First-principles data

| Crystal | Space group | Case | Method | Remark | Result |
|---|---|---|---|---|---|
| HfRu₂Si₂ | I4/mmm, tetragonal | - | r2SCAN | - | magnetic moment 0.00 μB/atom |
| AlNY₂ | Cmcm, orthorhombic | - | r2SCAN | - | largest atomic magnetic moment 0.08 μB; saturation magnetic polarisation J_s 0.09 T; magnitude of the spin polarization at the Fermi level 10 % |
| Ba3Al3TaSi2O14 | P321 | - | HSE06 | - | magnetic moment 0.00 μB/atom |
| CsPrF4 | Pnma | - | r²SCAN+rVV10 | - | volume per atom 17.3 Å^3/atom |
| Au₂MgP₂S₆ | C2/m, monoclinic | - | r²SCANh | - | volume per atom 23.8 Å^3/atom |
| O₇Ti₂W | C2/m, monoclinic | - | r2SCAN | - | shear modulus of elasticity 71 GPa; elastic modulus 184 GPa |
| Li₃NbO₄ | Pmn2₁, orthorhombic | - | DD-r²SCANH with spin-orbit coupling | - | calculated band gap E_g 8.76 eV |
| CaO₃Po | Pnma, orthorhombic | (100) surface | r2SCAN | - | surface energy per unit area 0.73 J/m2 |
| La₃LiSnTe₃ | P2₁/m, monoclinic | (001) surface | r²SCAN+rVV10 | - | surface energy per unit area 0.28 J/m2 |
| C₄Hf₃U | Cmmm, orthorhombic | (021) surface | RPBE | - | N adsorption energy (RPBE) -0.71 eV |
| ordered Mg₀.₇₅Hg₀.₂₅S | P4̄3m, cubic | (310) surface | r2SCAN | perhaps lowered by a distortion | surface energy per unit area 0.70 J/m2 |
| Al₂MgP₄Si | Pmn2₁, orthorhombic | - | r²SCAN+rVV10 | - | magnetic moment 0.00 μB/atom |
| AuCu₂O₄Pd | Pnnm, orthorhombic | - | r2SCAN | the magnetic order is undecided | magnetic moment 0.00 μB/atom |
| Ca2La3N4 | C2/m | - | r2SCAN | - | volume per atom 19.9 Å^3/atom |
| Bi₄Br₂₁Sb₃ | R3, rhombohedral | - | r²SCAN+rVV10 | - | shear modulus of elasticity 9 GPa; elastic modulus 22 GPa |
| CaCo₂Si₂ | I4/mmm, tetragonal | elements: metals | r2SCAN | - | E_form of the lowest-energy stoichiometric antisite pair 2.89 eV |